## interstitial H in amorphous In-Sn-Zn oxide (In:Sn:Zn = 4:1:1), 150-atom sample no. 3
HSE06 (relaxed in HSE06) + transition-state theory with r2SCAN prefactors results
remark: a learned potential made the glass; the activation energy is too high, to judge by measurements on In-Ga-Zn oxides; the highest saddle's energy is only estimated
activation energy E_a for diffusion of the defect with charge +1 between 100 and 400 °C: 1.25 eV
common logarithm of the pre-exponential diffusion constant D₀ in cm² s⁻¹, charge state +1, 100 to 400 °C: -0.7

## interstitial H near the interface of HfO2 on In-terminated InP(001), 4.5 Å into the InP from interface 2, the lower cation-terminated (001) face of InP against HfO2, bonded to 1 H at charge +1, bonded to 1 In at charge -1
r²SCAN results
remark: one site in one model; one charge is only metastable; the defect moves or rebonds away from this site; its depth differs with its charge; the same calculation in HSE06 missed its lab check
E_t − E_v (+1/0), InP: 2.87 eV
E_t − E_v (+1/-1), InP: 1.76 eV